With r2SCAN meta-GGA, we obtain for C15 GdAl2 an avg. screening shift (Al 2p3/2) of 0.08 eV.